monoclinic SrPbTa₂O₇ (space group C2, #5) by SevenNet-l3i5 (machine-learned potential) → polycrystalline shear modulus in the Voigt-Reuss-Hill approximation 19.12 GPa, Young's modulus (Voigt–Reuss–Hill average) 53.21 GPa, max. Γ phonon freq. (computed cell) 836.5 cm⁻¹, mixing energy relative to Sr₂Ta₂O₇ and Pb₂Ta₂O₇ in the C2/m structure -1.696 meV per atom, isotropic Poisson ratio (VRH) 0.391, speed of sound (longitudinal, polycrystalline) 4.134 km s⁻¹
monoclinic CrCo₄Rh₄ (space group Cm, #8) by MACE-MPA-0 (machine-learned potential) → polycrystalline shear modulus in the Voigt-Reuss-Hill approximation 116.2 GPa, Young's modulus (Voigt–Reuss–Hill average) 295.5 GPa, max. Γ phonon freq. (computed cell) 216.3 cm⁻¹, mixing energy relative to CrRh₈ and CrCo₈ in the I4/mmm structure 49.24 meV per atom, isotropic Poisson ratio (VRH) 0.271, speed of sound (longitudinal, polycrystalline) 6.030 km s⁻¹
monoclinic Pt₅Cu₇ (space group C2/m, #12) by MEAM (force field) → polycrystalline shear modulus in the Voigt-Reuss-Hill approximation 46.06 GPa, Young's modulus (Voigt–Reuss–Hill average) 127.3 GPa, isotropic Poisson ratio (VRH) 0.382, speed of sound (longitudinal, polycrystalline) 4.039 km s⁻¹, shear sound speed (polycrystalline) 1.767 km s⁻¹, elastic Debye temperature θD 250.6 K
monoclinic Hf₂TiRu₆Fe₃C₃ (space group C2/m, #12) by PET-OMat-S (machine-learned potential) → polycrystalline shear modulus in the Voigt-Reuss-Hill approximation 153.7 GPa, Young's modulus (Voigt–Reuss–Hill average) 379.6 GPa, max. Γ phonon freq. (computed cell) 722.7 cm⁻¹, mixing energy relative to HfRu₂FeC and TiRu₂FeC in the P4/mmm structure 2.076 meV per atom, isotropic Poisson ratio (VRH) 0.234, speed of sound (longitudinal, polycrystalline) 6.440 km s⁻¹
trigonal InSnGaF₆ (space group P3, #143) by rVV10 → polycrystalline shear modulus in the Voigt-Reuss-Hill approximation 10.92 GPa, Young's modulus (Voigt–Reuss–Hill average) 28.07 GPa, stiffness matrix element C11 53.81 GPa, stiffness matrix element C12 34.71 GPa
rhombohedral Ti₂V₂W₃ (space group R-3m, #166) by PET-OMat-S (machine-learned potential) → polycrystalline shear modulus in the Voigt-Reuss-Hill approximation 43.26 GPa, Young's modulus (Voigt–Reuss–Hill average) 120.9 GPa, stiffness matrix element C11 251.2 GPa, stiffness matrix element C12 164.6 GPa, stiffness matrix element C13 169.1 GPa, stiffness matrix element C33 249.1 GPa
triclinic Ag₅In₄ (space group P-1, #2) by PET-OMAD-S (machine-learned potential) (remark: doubtful) → polycrystalline shear modulus in the Voigt-Reuss-Hill approximation 12.48 GPa, Young's modulus (Voigt–Reuss–Hill average) 35.44 GPa, isotropic Poisson ratio (VRH) 0.420, speed of sound (longitudinal, polycrystalline) 3.066 km s⁻¹, shear sound speed (polycrystalline) 1.141 km s⁻¹, elastic Debye temperature θD 144.0 K
monoclinic Ti₂V₂C₃ (space group C2/m, #12) by PET-OMat-S (machine-learned potential) → polycrystalline shear modulus in the Voigt-Reuss-Hill approximation 148.0 GPa, Young's modulus (Voigt–Reuss–Hill average) 357.6 GPa, isotropic Poisson ratio (VRH) 0.208, speed of sound (longitudinal, polycrystalline) 8.877 km s⁻¹, shear sound speed (polycrystalline) 5.387 km s⁻¹, elastic Debye temperature θD 800.0 K
LaRhPdGa2 (space group P4/nmm) by PET-OMat-S (machine-learned potential) → polycrystalline shear modulus in the Voigt-Reuss-Hill approximation 26.36 GPa, Young's modulus (Voigt–Reuss–Hill average) 72.66 GPa, stiffness matrix element C11 143.0 GPa, stiffness matrix element C12 76.26 GPa, stiffness matrix element C13 82.57 GPa, stiffness matrix element C33 127.2 GPa
triclinic Zn₄In₄Ga₃Ge (space group P1, #1) by SevenNet-l3i5 (machine-learned potential) → polycrystalline shear modulus in the Voigt-Reuss-Hill approximation 7.84 GPa, Young's modulus (Voigt–Reuss–Hill average) 22.22 GPa, max. Γ phonon freq. (computed cell) 156.4 cm⁻¹, mixing energy relative to ZnInGa and ZnInGe in the C2/m structure 0.036 meV per atom, isotropic Poisson ratio (VRH) 0.416, speed of sound (longitudinal, polycrystalline) 2.861 km s⁻¹
tetragonal Co₄PtAl₅ (space group P4/mmm, #123) by PET-OMat-S (machine-learned potential) → polycrystalline shear modulus in the Voigt-Reuss-Hill approximation 90.52 GPa, Young's modulus (Voigt–Reuss–Hill average) 232.1 GPa, stiffness matrix element C11 294.9 GPa, stiffness matrix element C12 91.40 GPa, stiffness matrix element C13 148.1 GPa, stiffness matrix element C33 230.2 GPa
Bi5SbS2Te7 (space group Cm) by MACE-MPA-0+D3(BJ) (machine-learned potential) → polycrystalline shear modulus in the Voigt-Reuss-Hill approximation 17.13 GPa, Young's modulus (Voigt–Reuss–Hill average) 44.65 GPa, isotropic Poisson ratio (VRH) 0.303
TiSiC2 (space group P-4m2) by AM05 → polycrystalline shear modulus in the Voigt-Reuss-Hill approximation 56.28 GPa, Young's modulus (Voigt–Reuss–Hill average) 153.6 GPa, stiffness matrix element C11 358.5 GPa, stiffness matrix element C12 67.48 GPa
monoclinic Al₁₀As₃P₅Sb₂ (space group Pm, #6) by PET-OMat-S (machine-learned potential) → polycrystalline shear modulus in the Voigt-Reuss-Hill approximation 37.18 GPa, Young's modulus (Voigt–Reuss–Hill average) 96.44 GPa, max. Γ phonon freq. (computed cell) 335.5 cm⁻¹, mixing energy relative to Al₅As₄Sb and Al₅P₄Sb in the R-3m structure 7.331 meV per atom, isotropic Poisson ratio (VRH) 0.297, speed of sound (longitudinal, polycrystalline) 5.671 km s⁻¹
SnZrBr6 (space group R-3) by PET-OMat-S (machine-learned potential) → polycrystalline shear modulus in the Voigt-Reuss-Hill approximation 9.39 GPa, Young's modulus (Voigt–Reuss–Hill average) 21.79 GPa, stiffness matrix element C11 20.71 GPa, stiffness matrix element C12 0.01 GPa, stiffness matrix element C13 8.21 GPa, stiffness matrix element C33 27.23 GPa
tetragonal NiHfAs₂ (space group P4/nmm, #129) by PET-OMat-S (machine-learned potential) → polycrystalline shear modulus in the Voigt-Reuss-Hill approximation 42.76 GPa, Young's modulus (Voigt–Reuss–Hill average) 115.6 GPa, stiffness matrix element C11 180.4 GPa, stiffness matrix element C12 89.32 GPa, stiffness matrix element C13 119.8 GPa, stiffness matrix element C33 147.4 GPa
KRhTe2 (space group P-3m1) by PET-OMAD-S (machine-learned potential) → polycrystalline shear modulus in the Voigt-Reuss-Hill approximation 22.61 GPa, Young's modulus (Voigt–Reuss–Hill average) 58.10 GPa, stiffness matrix element C11 89.12 GPa, stiffness matrix element C12 36.77 GPa, stiffness matrix element C13 27.86 GPa, stiffness matrix element C33 55.77 GPa
Sc5Sb4Se (space group Immm) by PET-OMat-S (machine-learned potential) → polycrystalline shear modulus in the Voigt-Reuss-Hill approximation 35.38 GPa, Young's modulus (Voigt–Reuss–Hill average) 90.41 GPa, isotropic Poisson ratio (VRH) 0.278, speed of sound (longitudinal, polycrystalline) 4.640 km s⁻¹, shear sound speed (polycrystalline) 2.574 km s⁻¹, elastic Debye temperature θD 293.5 K
tetragonal Mn₄Co₃Ni (space group I4/mmm, #139) by PET-OMat-S (machine-learned potential) → polycrystalline shear modulus in the Voigt-Reuss-Hill approximation 85.35 GPa, Young's modulus (Voigt–Reuss–Hill average) 219.1 GPa, stiffness matrix element C11 295.7 GPa, stiffness matrix element C12 78.80 GPa, stiffness matrix element C13 129.0 GPa, stiffness matrix element C33 251.6 GPa
trigonal InBPSb (space group P3m1, #156) by HSE06 → polycrystalline shear modulus in the Voigt-Reuss-Hill approximation 52.72 GPa, Young's modulus (Voigt–Reuss–Hill average) 129.0 GPa, stiffness matrix element C11 151.3 GPa, stiffness matrix element C12 38.88 GPa, stiffness matrix element C13 27.20 GPa, stiffness matrix element C33 216.2 GPa
CoPt7 (space group Fm-3m) by PET-OMat-S (machine-learned potential) → polycrystalline shear modulus in the Voigt-Reuss-Hill approximation 62.99 GPa, Young's modulus (Voigt–Reuss–Hill average) 172.6 GPa, stiffness matrix element C11 276.9 GPa, stiffness matrix element C12 194.4 GPa, stiffness matrix element C44 83.70 GPa, max. Γ phonon freq. (computed cell) 193.8 cm⁻¹
monoclinic Pb₃Zn₂S₂Te₃ (space group Cm, #8) by PBEsol → polycrystalline shear modulus in the Voigt-Reuss-Hill approximation 10.53 GPa, Young's modulus (Voigt–Reuss–Hill average) 27.73 GPa, isotropic Poisson ratio (VRH) 0.317, speed of sound (longitudinal, polycrystalline) 2.414 km s⁻¹, shear sound speed (polycrystalline) 1.251 km s⁻¹
cubic HfSi (space group Fm-3m, #225) by PET-OMAD-S (machine-learned potential) → polycrystalline shear modulus in the Voigt-Reuss-Hill approximation 48.27 GPa, Young's modulus (Voigt–Reuss–Hill average) 127.8 GPa, stiffness matrix element C11 311.9 GPa, stiffness matrix element C12 25.71 GPa, stiffness matrix element C44 18.41 GPa, isotropic Poisson ratio (VRH) 0.324
trigonal Ba₂SH₂ (space group P-3m1, #164) by WC → polycrystalline shear modulus in the Voigt-Reuss-Hill approximation 21.94 GPa, Young's modulus (Voigt–Reuss–Hill average) 55.65 GPa, stiffness matrix element C11 67.46 GPa, stiffness matrix element C12 22.73 GPa, stiffness matrix element C13 28.10 GPa, stiffness matrix element C33 67.43 GPa